Calculated properties

BiInS2 (P21/m), (100) surface
functional: r2SCAN meta-GGA
surface energy γ: 0.27 J/m^2

Zr3ZnO (Cmcm), (001) surface
functional: r2SCAN meta-GGA
surface energy γ: 1.93 J/m^2

hexagonal Pd2Si (10-10) surface (P-62m)
functional: DFT (PBEsol)
surface energy γ: 1.73 J/m^2

hexagonal Sc3Pd2In3 (20-21) surface (P-62m)
functional: r2SCAN meta-GGA
surface energy γ: 1.25 J/m^2

trigonal La7Ti8VSb8O48 (11-20) surface (P312)
functional: r2SCAN meta-GGA
remark: perhaps lowered by a distortion
surface energy γ: 1.72 J/m^2

tetragonal RbNbSBr4 (110) surface (P4/n)
functional: r2SCAN meta-GGA
surface energy γ: 0.05 J/m^2

cubic TaRhSn (210) surface (F-43m)
functional: r2SCAN meta-GGA
surface energy γ: 2.15 J/m^2

tetragonal In2TeS2 (110) surface (I41md)
functional: r²SCAN+rVV10
surface energy γ: 0.49 J/m^2

hexagonal Zr2InN (0001) surface (P63/mmc)
functional: r²SCAN+rVV10
surface energy γ: 2.06 J/m^2

tetragonal Co14Al (111) surface (P42/mnm)
functional: r2SCAN meta-GGA
surface energy γ: 2.40 J/m^2

monoclinic Nb2S (001) surface (C2/m)
functional: r2SCAN meta-GGA
surface energy γ: 0.89 J/m^2

Rh2BiSb (P-6m2), (11-20) surface
functional: r²SCAN+rVV10
surface energy γ: 1.34 J/m^2

trigonal TbAl2Si2 (0001) surface (P-3m1)
functional: r2SCAN meta-GGA
surface energy γ: 0.89 J/m^2

trigonal LaMg6Ge2 (11-20) surface (P-3m1)
functional: r2SCAN meta-GGA
surface energy γ: 0.60 J/m^2

DyAuGe (P63mc), (10-12) surface
functional: r2SCAN meta-GGA
surface energy γ: 1.17 J/m^2

spinel CoCr2O4 (310) surface
functional: r²SCAN+U
remark: may be polar
surface energy γ: 2.04 J/m^2

Fe9Co7 (Pm-3m), (110) surface
functional: r²SCAN+rVV10
surface energy γ: 3.03 J/m^2

orthorhombic GeSeS (110) surface (I212121)
functional: r²SCAN+rVV10
surface energy γ: 0.53 J/m^2

HfMoTc (Cmcm), (001) surface
functional: r2SCAN meta-GGA
surface energy γ: 2.71 J/m^2

rhombohedral LaBi3Te6 (11-20) surface (R3m)
functional: r2SCAN meta-GGA
surface energy γ: 0.47 J/m^2

triclinic KBiCu2S3 (2-10) surface (P-1)
functional: r²SCAN+rVV10
surface energy γ: 0.45 J/m^2

rhombohedral Sc2HfN2 (01-15) surface (R-3m)
functional: r2SCAN meta-GGA
surface energy γ: 1.47 J/m^2

orthorhombic CdTi2O5 (001) surface (Cmcm)
functional: r2SCAN meta-GGA
surface energy γ: 0.72 J/m^2

monoclinic Ag2HgSnTe3S (11-1) surface (Cm)
functional: r2SCAN meta-GGA
surface energy γ: 0.28 J/m^2

rhombohedral Zn3Al2Te6 (11-20) surface (R3)
functional: r2SCAN meta-GGA
surface energy γ: 0.37 J/m^2

AgCu7P8N16 (I-4), (101) surface
functional: DFT (PBEsol)
remark: may be polar
surface energy γ: 1.63 J/m^2

monoclinic Ba2ZnSi2O7 (010) surface (C2/c)
functional: r2SCAN meta-GGA
surface energy γ: 0.84 J/m^2

trigonal Hf2O (11-20) surface (P-31m)
functional: r²SCAN+rVV10
surface energy γ: 2.27 J/m^2

hexagonal Sc3PdAl3Si2 (20-21) surface (P-62m)
functional: r²SCAN+rVV10
surface energy γ: 1.69 J/m^2

tetragonal SrCu2Si2 (112) surface (I4/mmm)
functional: r2SCAN meta-GGA
surface energy γ: 1.04 J/m^2

orthorhombic MnPd2 (013) surface (Pnma)
functional: r2SCAN meta-GGA
surface energy γ: 1.57 J/m^2

hexagonal CaAcIn (10-13) surface (P63/mmc)
functional: DFT (PBEsol)
surface energy γ: 0.88 J/m^2